formula & space group & case & theory & result \\
\hline
Ba2LaRu6Sb6 & Fmmm & - & PET-OMAD-S (machine-learned potential) & arithmetic mean of the Voigt and Reuss shear moduli 41.13 GPa; VRH-averaged elastic modulus E 106.7 GPa; maximum phonon frequency at Γ (simulation cell) 247.6 cm^-1; formation energy referenced to the I4/mmm phases of BaRu$_{2}$Sb$_{2}$ and LaRu$_{2}$Sb$_{2}$ 11.89 meV per atom; ν$_{H}$ 0.297; polycrystalline longitudinal elastic wave velocity v$_{l}$ 4.080 km/s \\
SnLaMg$_{2}$Ge & I4mm & (100) surface, slab thickness = 13.2 Å & HSE06 & density of states within about 0.2 eV of the Fermi energy 0.499 states/eV per atom \\